formula & symmetry & theory & result \\
\hline
Ba$_3$La$_3$NbO$_{18}$Ti$_4$ & R3m & DFT (r2SCAN) & Ti 3d PDOS per atom integrated over occupied states 2.0; occupied Ti 3d band centre relative to the VBM -2.97 eV; Nb 4d PDOS per atom integrated over occupied states 2.6; occupied Nb 4d band centre relative to the VBM -3.45 eV; O 2p PDOS per atom integrated over occupied states 5.0; occupied O 2p band centre relative to the VBM -1.99 eV \\
C$_8$H$_5$F$_3$N$_2$O & P$\bar{1}$ & r2SCAN+rVV10 & N 2p PDOS per atom integrated over occupied states 3.6; occupied N 2p band centre relative to the VBM -4.58 eV; F 2p PDOS per atom integrated over occupied states 5.2; occupied F 2p band centre relative to the VBM -6.19 eV \\
Mg2PdGa3 & Pmm2 & DFT (r2SCAN) & Pd 4d PDOS per atom integrated over occupied states 9.4; occupied Pd 4d band center relative to the Fermi level -3.56 eV; Ga 4s PDOS per atom integrated over occupied states 1.2; occupied Ga 4s band center relative to the Fermi level -6.63 eV; Ga 4p PDOS per atom integrated over occupied states 2.6; occupied Ga 4p band center relative to the Fermi level -3.55 eV \\
intermetallic Nb$_{14}$InSn & Cmmm & DFT (r2SCAN) & Sn 5s PDOS per atom integrated over occupied states 1.2; occupied Sn 5s band center relative to the Fermi level -8.44 eV; Sn 5p PDOS per atom integrated over occupied states 2.8; occupied Sn 5p band center relative to the Fermi level -3.30 eV \\
Hf2Rh5Sb & Pbam & DFT (r2SCAN) & Sb 5p PDOS per atom integrated over occupied states 3.3; occupied Sb 5p band center relative to the Fermi level -5.08 eV \\
Sc2Pt2Ga3Ge & Cm & DFT (r2SCAN) & Ga 4p PDOS per atom integrated over occupied states 2.4; occupied Ga 4p band center relative to the Fermi level -3.84 eV; Ge 4s PDOS per atom integrated over occupied states 1.3; occupied Ge 4s band center relative to the Fermi level -9.55 eV; Ge 4p PDOS per atom integrated over occupied states 2.9; occupied Ge 4p band center relative to the Fermi level -4.12 eV \\
intermetallic IrPdZnSn & I$\bar{4}$m2 & DFT (r2SCAN) & Sn 5s PDOS per atom integrated over occupied states 1.4; occupied Sn 5s band center relative to the Fermi level -9.00 eV; Sn 5p PDOS per atom integrated over occupied states 2.9; occupied Sn 5p band center relative to the Fermi level -4.85 eV \\
F$_6$GePu & R$\bar{3}$m & r2SCAN+U & Pu 6d PDOS per atom integrated over occupied states 1.1; occupied Pu 6d band centre relative to the VBM -4.63 eV; Pu 5f PDOS per atom integrated over occupied states 4.7; occupied Pu 5f band centre relative to the VBM -2.02 eV; Ge 4s PDOS per atom integrated over occupied states 1.8; occupied Ge 4s band centre relative to the VBM -4.43 eV \\
intermetallic Ba$_2$ZnBi$_5$ & I4mm & r2SCAN+rVV10 & Ba 5p PDOS per atom integrated over occupied states 6.0; occupied Ba 5p band center relative to the Fermi level -13.82 eV; Zn 3d PDOS per atom integrated over occupied states 10; occupied Zn 3d band center relative to the Fermi level -7.54 eV; Bi 6s PDOS per atom integrated over occupied states 1.9; occupied Bi 6s band center relative to the Fermi level -10.71 eV \\
barium neptunium technetium oxide BaNpTcO$_6$ & P312 & r2SCAN+U & Tc 4d PDOS per atom integrated over occupied states 4.7; occupied Tc 4d band centre relative to the VBM -3.65 eV; O 2p PDOS per atom integrated over occupied states 4.7; occupied O 2p band centre relative to the VBM -3.74 eV \\
intermetallic La$_6$AuIn & I4/mmm & DFT (r2SCAN) & In 5s PDOS per atom integrated over occupied states 1.1; occupied In 5s band center relative to the Fermi level -5.57 eV; In 5p PDOS per atom integrated over occupied states 2.0; occupied In 5p band center relative to the Fermi level -1.49 eV \\
rubidium plutonium oxide Rb$_2$PuO$_5$ & P4/mmm & DFT (r2SCAN) & Rb 4p PDOS per atom integrated over occupied states 6.0; occupied Rb 4p band center relative to the Fermi level -9.46 eV; Pu 6d PDOS per atom integrated over occupied states 1.7; occupied Pu 6d band center relative to the Fermi level -3.66 eV; Pu 5f PDOS per atom integrated over occupied states 4.9; occupied Pu 5f band center relative to the Fermi level -2.04 eV \\